formula, space group, system, functional, γ_surf [J/m²]
YIr3, R-3m, (01-12) surface, DFT (r2SCAN), 2.1
perovskite SrCeO3 (001), -, -, DFT (r2SCAN), 0.9